DFT results

GGA-PBEsol predicts that CuBeSe2 (I-42d) has a modulus of rigidity of 11 GPa and a tensile modulus of 30 GPa. r2SCAN+U gives β-chromium phosphate (Cmcm) a modulus of rigidity of 88 GPa and a tensile modulus of 217 GPa. r²SCAN predicts that LaRu2IrB2 (Cmmm) has a modulus of rigidity of 119 GPa and a tensile modulus of 304 GPa. r²SCAN gives La2O2Se (lanthanum oxyselenide) (I4/mmm) a modulus of rigidity of 28 GPa and a tensile modulus of 75 GPa. r2SCAN+rVV10 predicts that thallium indium disulfide-II has a modulus of rigidity of 27 GPa and a tensile modulus of 70 GPa. r²SCAN gives CaDy3WMn3B16 (Pm) a modulus of rigidity of 194 GPa and a tensile modulus of 441 GPa. r2SCAN+rVV10 gives Al2WSiON4 (P6_3mc) a modulus of rigidity of 106 GPa and a tensile modulus of 260 GPa. r2SCAN+U predicts that NiWO4 (nickel tungstate) (P-1) has a modulus of rigidity of 53 GPa and a tensile modulus of 140 GPa.